We ran dielectric-dependent PBE0 on amorphous La0.5Ti0.5O1.07N0.46 deposited on GaN (remark: a learned potential made the glass) and found that its computed insulator gap is 3.815 eV.

We ran r²SCAN+rVV10 on Pnma YCuS2(001) on P-3m1 BaMg2As2(0001) and found that its work of separation is 0.57 J/m², its shortest distance across is 2.36 Å and its interface dipole is 0.25 eV.

When I-4 Ni3P(110) on Pnma TiSi(110) is calculated with r²SCAN+rVV10, the work of separation is 2.93 J/m², the shortest distance across is 2.23 Å and the contact potential is 0.77 eV.

When Si0.5Ge0.5 on (111) Si with Sn substitution for either Ge or Si at the interface (at a coverage of 1.95 × 10¹⁴ atoms cm⁻²) is calculated with HSE06 (remark: the alloy is an ordered stand-in), the energy relative to the main interface site (in place of Si, in the interior of Si) is 0.04 eV, the energy relative to the main interface site (in place of Si, in the first atomic layer of Si) is 0.00 eV and the energy relative to the main interface site (in place of Ge, in the interior of Si0.5Ge0.5) is 0.05 eV.

When cubic Ir(111) covered by orthorhombic Si2CN4(100) is calculated with r²SCAN+rVV10 (remark: an idealized interface; this method failed its lab check), the inverse interface capacitance with relaxed ions is -1.7 m²/F and the added equivalent oxide thickness with relaxed ions is -0.6 Å.

We ran r2SCAN on Pt2Si in contact with AlAs(001) and found that its interface energy is 0.35 J/m².

We ran r²SCAN+rVV10 with HSE06 band edges on the 1L-PtTe2/Ti2CCl2 interface (remark: this method failed a lab check: a barrier's change between two contacts, against spectra) and found that its electron barrier is 0.893 eV and its hole barrier is -0.242 eV.

We ran r2SCAN on the amorphous Al2O3–largely disordered Sr3Cd interface (remark: a learned potential made the glass) and found that its work function of the parted electrode is 2.624 eV and its unrelaxed work of separation is 2.936 J/m².

When the amorphous ZrO2–largely disordered NbNi interface is calculated with r2SCAN (remark: a learned potential made the glass), the work function of the parted electrode is 3.900 eV and the unrelaxed work of separation is 3.491 J/m².

When a film of bcc Cr(110) on cubic CdS(110) is calculated with r²SCAN+rVV10 with HSE06 band edges (remark: this method failed a lab check: a barrier's change between two metals on one substrate), the electron barrier is -0.26 eV and the hole barrier is 2.37 eV.

When Ta2Co in contact with 6H-SiC(000-1) is calculated with r²SCAN with HSE06 band edges (remark: this method failed its lab check), the electron barrier is 1.50 eV and the hole barrier is 1.40 eV.

We ran r²SCAN+rVV10 with HSE06 band edges on a film of hexagonal C(0001) on chalcopyrite AgInTe2(110) (remark: this method failed a lab check: a barrier's change between two metals on one substrate) and found that its electron barrier is 0.09 eV and its hole barrier is 0.71 eV.